Simulation summary

HISS run on O interstitial defect in a low-density amorphous InGaZnO4 network (5.53 g cm⁻³), at a site where it rests at charge 0 as a peroxide ion, with O bonded to Zn at 1.98 Å, In at 2.17 Å, and O bonded to Ga at 1.99 Å, Zn at 2.05 Å, In at 2.57 Å (remark: a learned potential made the glass; not checked against measurements, and a related check on crystals missed; a single hole may be bound too weakly; one site in one model) finished: transition level below conduction band (0/-1) = 0.54 eV, transition level below conduction band (-1/-2) = 2.02 eV, transition level above valence band (0/-1) = 3.03 eV, transition level above valence band (-1/-2) = 1.55 eV
HISS run on single Cl-for-O substitution in an amorphous oxide with cation composition In:Ga:Zn = 1:1:2, where the host O had one 1.97 Å bond to Zn and three bonds to In of 2.12, 2.17 and 2.30 Å (remark: a learned potential made the glass; not checked against measurements; one site in one model; includes a lasting rearrangement of the glass) finished: transition level below conduction band (+1/-1) = 0.33 eV
HISS run on N on O's site in amorphous In-Ga-Zn oxide (In:Ga:Zn = 1:1:4), at an O site originally bonded to Ga at 1.84 Å, Ga at 1.88 Å, Zn at 2.02 Å, Zn at 2.25 Å (remark: a learned potential made the glass; not checked against measurements, and a related check on crystals missed; a single hole may be bound too weakly; one site in one model) finished: transition level below conduction band (+1/0) = 0.88 eV, transition level above valence band (+1/0) = 2.37 eV
HSE06 hybrid DFT run on N_O defect in amorphous In2O3, mean over 5 sites with 3 In around the replaced O (remark: a learned potential made the glass; not checked against measurements, and a related check on crystals missed; a single hole may be bound too weakly) finished: transition level below conduction band (+1/0) = 0.31 eV, transition level above valence band (+1/0) = 1.73 eV
DD-PBE0 run on single N-for-O substitution in an amorphous oxide with cation composition In:Ga:Zn = 1:2:1, O position, pre-defect bond distances (Å): 1.88 (Ga), 2.03 (Zn), 2.12 (Zn), 2.32 (In) (remark: a learned potential made the glass; not checked against measurements, and a related check on crystals missed; a single hole may be bound too weakly; one site in one model) finished: transition level below conduction band (+1/0) = 1.66 eV, transition level below conduction band (0/-1) = 2.07 eV, transition level above valence band (+1/0) = 2.14 eV, transition level above valence band (0/-1) = 1.73 eV
HSE06 hybrid DFT run on F-for-O substitution in amorphous In-Ga oxide with 1 In to every 5 Ga, 3-fold O site, pre-defect bonds to Ga of 1.85/1.87/1.95 Å (remark: a learned potential made the glass; not checked against measurements; one site in one model; may include the glass's own relaxation; the ion has left its site, so it's more like an interstitial near a neutral vacancy) finished: transition level below conduction band (+1/-1) = -0.36 eV
HSE06 (relaxed in HSE06) run on interstitial O2 molecule in a-InGaO with In:Ga = 1:1, site: beside a void, form at q = 0: triplet O2, metal bonds: none on either O (remark: a learned potential made the glass; not checked against measurements, and a related check on crystals missed; one site in one model) finished: transition level below conduction band (0/-2) = 0.14 eV, transition level below conduction band (0/-1) = 0.43 eV, transition level below conduction band (-1/-2) = -0.16 eV
HSE06 (relaxed in HSE06) run on self-trapped holes (a peroxide at charge +2) in amorphous Ga-Zn oxide (Ga:Zn = 1:5), mean over sites at the top of the valence band (remark: a learned potential made the glass; not checked against measurements, and a related check on crystals missed) finished: transition level below conduction band (+2/0) = 1.92 eV, transition level below conduction band (+2/+1) = 1.60 eV, transition level below conduction band (+1/0) = 2.25 eV, transition level above valence band (+2/0) = 0.63 eV, transition level above valence band (+2/+1) = 0.95 eV, transition level above valence band (+1/0) = 0.31 eV